Q: What does DFT (LDA) give for Mn2CdZnO4 [I-42m] (remark: not the ground state)?
A: The density of states within about 0.2 eV of the Fermi energy is 0.232 states/eV per atom, the near-E$_F$ spin polarization is 85.19 % and the maximum site-projected spin moment is 4.231 μB.

Q: What does DFT-PBEsol give for AgCuCdSnSe4 [I-4]?
A: The volume per atom is 25.5 Å^3/atom.

Q: What does HISS give for La2Rh4NiPtB2 [I4/mmm]?
A: The calculated E$_{gap}$ is 0.00 eV.

Task: estimate the SevenNet-l3i5 (machine-learned potential) result for the Ca-Ni-Ag-Zn compound CaNi$_2$AgZn$_2$ [#164].
Answer: formation energy -0.15 eV per atom

Q: What does DFT-r2SCAN give for the cesium mercury lead sulfide Cs$_2$Hg$_3$Pb$_2$S$_8$ [#2]?
A: The m$_h$* (harmonic average over directions) is 1.193 mₑ.

Q: What does PET-OMat-S (machine-learned potential) give for Hf3As4 [I-43d]?
A: The formation energy is -0.76 eV per atom.

Task: estimate the optB88-vdW result for YHS2 [Pmn21].
Answer: volume per atom 21.4 Å^3/atom

Q: What does DFT (LDA) give for MnCo2Al4 [R-3m] (remark: not the ground state)?
A: The net magnetization is 0.42 μB per atom.

Task: estimate the PET-OMat-S (machine-learned potential) result for the gold indium antimonide Au$_2$In$_3$Sb [#115].
Answer: C$_{44}$ 6.61 GPa, Hill-averaged Poisson ratio 0.422, longitudinal wave velocity of the polycrystalline aggregate 2.511 km s⁻¹, transverse wave speed c$_T$ in a polycrystalline solid 0.924 km s⁻¹ and Debye temperature from elastic constants 106.4 K

Task: estimate the v2-sregTM result for Ba$_6$Se$_3$TeS$_2$ [#12] (-2% biaxial strain in the (001) plane).
Answer: calculated E$_{gap}$ 1.86 eV

Q: What does DFT (LDA) give for the strontium calcium chloride SrCaCl$_2$ [#166]?
A: The bulk modulus B is 32 GPa.

Q: What does HSE03 give for the tantalum niobium carbide TaNb$_3$C$_4$ [#221]?
A: The density of states within about 0.2 eV of the Fermi energy is 0.288 states/eV per atom.

Task: estimate the DFT (LDA) result for Ag$_2$MgGeS$_4$ [#121].
Answer: volume per atom 21.1 Å^3/atom

Task: estimate the HSE12s result for AgK$_2$OI [#123] (on the lattice of K2NaOI).
Answer: calculated lowest direct band-gap energy E$_{dir}$ 2.689 eV

Task: estimate the DFT-PBEsol result for Ge$_2$P$_3$N [#4].
Answer: density ρ 4.350 g/cc, average nearest-neighbor distance ⟨d$_{NN}$⟩ 1.950 Å, unit cell dimension a 5.355 Å, length of lattice vector b 6.197 Å, length of lattice vector c 5.802 Å and β angle of the conventional unit cell 90.59 degrees

Task: estimate the DFT-PBEsol result for the Cr-W compound Cr$_5$W [#12].
Answer: formation energy 0.06 eV per atom